Within GAM, CdTlPSe in R3m, rhombohedral is found to have a second-order elastic constant C44 of 16.06 GPa, a Hill-averaged Poisson ratio of 0.282, a longitudinal sound speed in the polycrystalline material of 3.302 km s⁻¹, an aggregate shear-wave velocity V_S of 1.819 km s⁻¹ and a Debye characteristic temperature from elastic data of 193.8 K. CsLiCu2Br4 in I222 was studied in MACE-MPA-0+D3(BJ) (machine-learned potential), where its B_0 equals 12 GPa. Within DFT (PBEsol), RbNa2Sc3S6 in Cm, monoclinic (fixed RbNa2Sc3Se6 cell) (remark: doubtful: a control may not isolate what it is meant to, or may not be quite as described) is found to have a calculated minimum vertical band gap of 2.227 eV. AgInGa in Ima2, orthorhombic was studied in DFT (PBEsol), where its longitudinal sound speed in the polycrystalline material equals 3.521 km s⁻¹, its aggregate shear-wave velocity V_S equals 1.638 km s⁻¹ and its Debye characteristic temperature from elastic data equals 203.3 K. SrAgIn in Imm2, orthorhombic (-1.5% biaxial strain parallel to (001)) was studied in PET-OMAD-S (machine-learned potential), where its volume equals 26.2 A^3/atom. Sn2TiO4 in P-3m1, trigonal was studied in MACE-MPA-0 (machine-learned potential), where its isotropic shear modulus μ (Hill approximation) equals 19.90 GPa, its E_VRH equals 54.19 GPa, its second-order elastic constant C11 equals 68.40 GPa, its second-order elastic constant C12 equals 42.17 GPa, its second-order elastic constant C13 equals 67.91 GPa and its second-order elastic constant C33 equals 195.4 GPa. BaBiO2I in I4mm, tetragonal was studied in AM05 (remark: without LO-TO splitting), where its maximum zone-center phonon frequency (no LO-TO splitting) equals 395 cm-1. WRu3 in P6_3/mmc, hexagonal (fixed TaRu3 cell) was studied in SevenNet-l3i5 (machine-learned potential), where its lowest optical-branch frequency at the BZ center (negative for an imaginary mode) equals 46.57 cm-1. C2ClNO in P-1, triclinic was studied in rVV10, where its calculated energy band gap equals 3.08 eV. Within r2SCAN+D3(BJ), AlNbO4 (aluminium niobate) in I-4m2, tetragonal (initially I-4m2) is found to have a calculated energy band gap of 2.12 eV. Within r2SCAN meta-GGA, In4SnS3 in I4/mmm (on the lattice of In4GeS3) is found to have a DOS within ~0.2 eV of E_F of 0.241 states/eV per atom. NaAcTe2 in P6_3/mmc, hexagonal was studied in r2SCAN meta-GGA, where its calculated minimum vertical band gap equals 2.216 eV.